Simulation summary

When otavite (cadmium carbonate) is calculated with HSE06, the computed E_g (direct) is 5.69 eV. When Be2ZnSe3 in Cc is calculated with HSE06, the computed E_g (direct) is 3.82 eV, the mass density is 4.69 g cm⁻³ and the energy relative to the most stable decomposition products is 18 meV per atom. When VS2Br2 in P-1 is calculated with HSE06, the computed E_g (direct) is 2.58 eV. We ran r2SCAN+U on Li2BaMnV2O8 in P-3 and found that its computed E_g (direct) is 2.71 eV. We ran HSE06 on magnesium tetraphosphide (MgP4) in P21/c and found that its computed E_g (direct) is 1.32 eV. We ran HSE06 on pyrophanite (manganese titanate) in R-3 and found that its computed E_g (direct) is 3.48 eV. When marcasite-type osmium ditelluride is calculated with HSE06, the computed E_g (direct) is 1.58 eV. Measurements on SnTl2S3 (monoclinic, C2/m) find a band gap of 1.44 eV and a density of 6.34 g/cm³. We ran HSE06 on SnTl2S3 in Cmcm and found that its computed E_g (direct) is 1.70 eV, its computed band gap with SOC is 1.54 eV, its mass density is 5.91 g cm⁻³ and its energy relative to the most stable decomposition products is 9 meV per atom. We ran HSE06 on LuBiO3 in R3c and found that its computed E_g (direct) is 4.44 eV. We ran HSE06 on WHo6O12 in R-3 (remark: 4f levels left out) and found that its computed E_g (direct) is 4.55 eV and its computed band gap with SOC is 4.37 eV. We ran r2SCAN+rVV10 on sillenite-type TiBi12O20 and found that its computed E_g (direct) is 3.17 eV. We ran HSE06 on Y3CuGeSe7 in P63 and found that its computed E_g (direct) is 2.07 eV. We ran r2SCANh on Sn2Zn2AsP3 in C2 and found that its computed E_g (direct) is 1.52 eV, its computed band gap with SOC is 1.49 eV, its mass density is 4.81 g cm⁻³ and its energy relative to the most stable decomposition products is 3 meV per atom. When ZnBeSi2P4 in I-4 is calculated with r2SCANh, the computed E_g (direct) is 2.04 eV, the mass density is 2.98 g cm⁻³ and the energy relative to the most stable decomposition products is 11 meV per atom. When Ca3W2O9 in R-3c is calculated with HSE06, the computed E_g (direct) is 4.34 eV, the computed band gap with SOC is 4.20 eV, the mass density is 6.24 g cm⁻³ and the energy relative to the most stable decomposition products is 71 meV per atom. We ran r2SCAN+U on Sn3Mn2O8 in C2/m and found that its computed E_g (direct) is 1.19 eV.